Calculated properties

r²SCAN gives RbGa3O5 (R-3c) a shear modulus of 78 GPa and a Young's modulus of 202 GPa.